Relaxed structures from a DFT study of Al on Ge's site next to Ga on Ge's site in GeO2 (P42/mnm)

They can include metastable forms, forms that only their symmetry keeps from distorting, and reference structures, such as a clean host or a free molecule. Many lattices were held, and may come from another functional. Learned potentials proposed many of the starting structures, and made any amorphous part.

A supercell with the defect (1 Al, 1 Ga, 46 Ge and 96 O atoms, net moment 2 μB), relaxed in HSE06:
144
Lattice="0 8.8233 8.6103 8.8233 0 -8.6103 0 8.8233 -8.6103" pbc="T T T"
O 7.436 7.436 -14.357
Ge 8.732 8.732 -14.38
O 7.973 9.671 -12.932
Ge 8.816 4.405 -11.483
O 7.474 7.474 -11.486
Ge 4.405 8.816 -11.483
O 5.758 10.172 -11.484
O 7.479 11.871 -11.489
Ge 8.821 13.23 -11.479
O 7.973 9.679 -10.051
O 5.285 12.392 -10.071
O 7.977 5.264 -10.045
Ge 6.628 6.628 -10.04
O 5.264 7.977 -10.045
O 3.536 9.676 -10.039
Ge 6.617 11.03 -10.05
O 7.964 14.079 -10.049
O 7.473 3.058 -8.609
Ge 4.417 4.417 -8.608
Ge 8.815 4.413 -8.603
O 5.772 5.772 -8.612
O 3.058 7.473 -8.609
O 7.477 7.477 -8.612
Ge 4.413 8.814 -8.604
O 5.757 10.175 -8.615
O 7.467 11.88 -8.612
Ge 8.821 13.236 -8.61
O 7.436 16.259 -8.604
O 7.986 0.86 -7.167
Ge 6.638 2.186 -7.174
O 5.273 3.558 -7.177
O 3.558 5.272 -7.177
O 7.964 5.28 -7.176
Ge 2.187 6.638 -7.174
Ge 6.619 6.619 -7.174
O 0.86 7.986 -7.167
O 5.28 7.964 -7.176
O 3.55 9.648 -7.175
O 7.965 9.675 -7.173
Ge 6.611 11.03 -7.176
Ga 2.333 11.155 -7.186
O 5.246 12.369 -7.175
O 7.956 14.078 -7.175
Ge 6.587 15.411 -7.196
Ge 4.418 4.418 -5.753
O 5.761 1.345 -5.739
O 3.061 3.061 -5.748
O 7.468 3.064 -5.736
Ge 8.817 4.416 -5.749
O 1.345 5.761 -5.739
O 5.77 5.77 -5.737
O 3.064 7.468 -5.736
O 7.475 7.474 -5.736
Ge 4.417 8.817 -5.749
O 1.332 10.155 -5.683
O 5.756 10.177 -5.738
O 7.466 11.881 -5.741
Ge 4.417 13.24 -5.722
Ge 8.818 13.231 -5.743
O 5.753 14.577 -5.741
O 3.092 11.916 -5.649
Ge 6.61 2.207 -4.311
O 5.274 3.566 -4.317
O 3.566 5.274 -4.317
O 7.978 5.259 -4.306
Ge 2.208 6.609 -4.311
Ge 6.627 6.627 -4.305
O 0.848 7.973 -4.322
O 5.259 7.978 -4.306
O 3.529 9.677 -4.316
O 7.974 9.68 -4.299
Ge 6.619 11.028 -4.301
O 0.854 12.352 -4.316
O 5.285 12.397 -4.284
O 3.574 14.108 -4.284
O 7.961 14.087 -4.306
Ge 6.603 15.426 -4.296
O 5.264 16.784 -4.306
Ge 2.271 11.094 -4.234
O 3.082 3.082 -2.92
Ge 4.433 4.433 -2.887
O 1.349 5.758 -2.873
O 5.772 5.771 -2.88
O 3.047 7.479 -2.879
O 7.471 7.471 -2.87
Ge 0.009 8.832 -2.878
Ge 4.407 8.82 -2.869
O 1.367 10.19 -2.861
O 5.747 10.178 -2.875
O 7.473 11.883 -2.87
O 1.355 14.57 -2.875
O 5.772 14.595 -2.855
O 3.059 16.296 -2.87
O 3.081 11.904 -2.818
Ge 4.431 13.254 -2.847
Ge 2.261 2.261 -1.506
O 3.569 5.285 -1.461
O 0.853 3.536 -1.429
Ge 2.207 6.617 -1.44
Ge 6.619 6.619 -1.436
O 0.856 7.973 -1.441
O 5.256 7.963 -1.439
O 3.554 9.674 -1.432
O 7.967 9.679 -1.432
Ge 2.203 11.026 -1.408
Ge 6.638 11.003 -1.434
O 0.851 12.377 -1.432
O 5.279 12.384 -1.424
O 3.561 14.102 -1.424
Ge 2.18 15.461 -1.434
O 0.855 16.791 -1.432
O 1.327 1.326 -0.07
O 3.095 3.096 -0.101
Ge 4.415 4.415 -0.02
O 5.741 5.741 -0.012
O 1.352 5.756 -0.005
O 3.057 7.467 -0.001
Al 8.739 8.739 -0.006
Ge -0.001 8.823 0.002
Ge 4.413 8.821 0
O 1.349 10.172 0.009
O 5.765 10.167 0.004
O 3.059 11.883 0.008
O 1.343 14.588 0.004
O 0.825 3.55 1.435
O 3.545 5.246 1.435
Ge 2.206 6.61 1.434
O 0.852 7.965 1.437
O 5.255 7.956 1.435
O 3.556 9.673 1.434
Ge 2.208 11.031 1.436
O 0.85 12.379 1.434
O 1.354 5.756 2.873
O 3.058 7.466 2.869
Ge -0.001 8.822 2.878
Ge 4.408 8.817 2.867
O 1.351 10.174 2.862
Ge 2.205 6.619 4.309
O 0.857 7.973 4.311
O 3.559 9.674 4.3
Ge 2.205 11.028 4.28
O 0.851 12.382 4.3
O 1.371 10.194 5.724
Ge 0.009 8.832 5.77

A supercell with the defect (1 Al, 1 Ga, 46 Ge and 96 O atoms), relaxed in HSE06:
144
Lattice="0 8.8233 8.6103 8.8233 0 -8.6103 0 8.8233 -8.6103" pbc="T T T"
O 7.427 7.465 -14.374
Ge 6.623 6.629 -12.928
O 5.267 7.979 -12.925
O 7.976 9.679 -12.879
Ge 6.668 10.991 -12.918
Ge 8.812 4.409 -11.483
O 7.458 7.473 -11.476
Ge 4.403 8.823 -11.491
Ge 8.822 8.823 -11.482
O 5.738 10.181 -11.479
O 7.449 11.896 -11.469
Ge 8.822 13.236 -11.472
Ge 6.612 6.627 -10.052
O 7.985 5.272 -10.045
O 5.245 7.993 -10.049
O 3.483 9.685 -10.039
O 7.965 9.676 -10.035
Ge 6.614 11.012 -10.043
O 5.219 12.344 -10.032
O 7.965 14.085 -10.041
Al 8.799 17.387 -8.671
O 7.461 3.121 -8.623
O 5.757 5.777 -8.618
O 3.076 7.452 -8.623
O 7.457 7.481 -8.612
Ge 4.379 8.821 -8.604
Ge 8.82 8.822 -8.609
O 5.736 10.167 -8.61
O 7.45 11.879 -8.61
Ge 4.435 13.261 -8.605
O 5.75 14.561 -8.61
O 8.323 1.046 -7.36
Ge 6.582 2.34 -7.195
O 5.245 3.589 -7.179
O 3.557 5.274 -7.179
O 7.957 5.291 -7.168
Ge 2.179 6.612 -7.176
Ge 6.604 6.635 -7.178
O 0.858 7.847 -7.228
O 5.245 7.981 -7.17
O 3.483 9.661 -7.177
O 7.965 9.676 -7.175
Ge 6.604 11.015 -7.177
O 5.22 12.352 -7.19
O 7.969 14.07 -7.177
Ge 6.613 15.411 -7.164
Ge 2.151 11.046 -7.057
O 5.859 1.323 -5.799
O 3.059 3.07 -5.758
O 7.485 3.077 -5.751
Ge 4.403 4.437 -5.734
Ge 8.82 4.45 -5.719
O 1.371 5.722 -5.718
O 5.761 5.775 -5.741
O 3.053 7.46 -5.722
O 7.466 7.481 -5.741
Ga 0.115 8.728 -5.723
Ge 4.378 8.814 -5.73
Ge 8.817 8.82 -5.738
O 5.742 10.17 -5.744
O 3.075 11.903 -5.703
O 7.453 11.882 -5.747
Ge 4.404 13.232 -5.731
O 5.745 14.56 -5.743
O 1.398 10.198 -5.64
O 3.576 0.873 -4.33
O 5.284 3.55 -4.328
O 3.577 5.276 -4.296
O 7.957 5.277 -4.295
Ge 2.201 6.608 -4.282
Ge 6.616 6.631 -4.306
O 5.266 7.963 -4.299
O 3.57 9.674 -4.278
O 7.975 9.684 -4.31
Ge 2.212 11.037 -4.255
Ge 6.61 11.023 -4.309
O 0.847 12.398 -4.286
O 5.269 12.374 -4.301
O 3.563 14.09 -4.299
O 7.97 14.088 -4.307
Ge 2.214 15.447 -4.303
O 0.887 7.909 -4.206
O 3.095 3.097 -2.947
Ge 4.456 4.424 -2.883
O 5.764 5.759 -2.86
O 7.47 7.459 -2.868
Ge 4.42 8.817 -2.86
Ge 8.82 8.827 -2.858
O 5.769 10.17 -2.869
O 7.475 11.882 -2.874
Ge 4.433 13.229 -2.866
O 1.358 14.583 -2.877
O 5.768 14.591 -2.875
O 3.076 16.296 -2.886
O 1.375 5.714 -2.845
O 3.09 7.441 -2.839
O 1.366 10.173 -2.836
O 3.067 11.889 -2.849
Ge 2.285 2.32 -1.567
O 3.566 14.095 -1.451
O 0.903 16.789 -1.471
O 0.848 3.519 -1.425
O 3.535 5.213 -1.418
Ge 2.199 6.619 -1.427
Ge 6.613 6.611 -1.43
O 0.847 7.964 -1.421
O 5.275 7.968 -1.426
O 7.978 9.636 -1.447
O 3.582 9.682 -1.417
Ge 2.21 11.027 -1.422
Ge 6.674 10.98 -1.441
O 0.842 12.365 -1.433
O 5.274 12.371 -1.427
Ge 2.206 15.441 -1.446
O 2.903 2.922 0.015
Ge 0.003 4.439 0.016
O 1.349 5.767 0.005
O 7.421 7.43 0.009
O 3.063 7.465 0.004
Ge 4.425 8.821 0.006
O 1.361 10.167 0.005
O 5.83 10.166 0.031
O 3.06 11.891 -0.001
Ge 0.005 13.225 -0.001
Ge 4.4 13.257 -0.021
O 1.372 14.543 -0.025
O 0.734 1.38 0.497
O 3.528 5.234 1.424
Ge 2.204 6.627 1.439
O 5.253 7.948 1.426
O 0.849 7.969 1.437
O 3.582 9.692 1.433
Ge 2.208 11.034 1.422
O 0.846 12.364 1.434
O 0.87 3.635 1.481
O 1.348 5.791 2.882
O 3.069 7.474 2.865
Ge 4.433 8.82 2.855
O 1.357 10.167 2.851
Ge 0.002 13.232 2.87
O 0.861 7.988 4.309
Ge 2.201 11.025 4.254
O 0.844 12.362 4.302
O 1.376 10.204 5.736
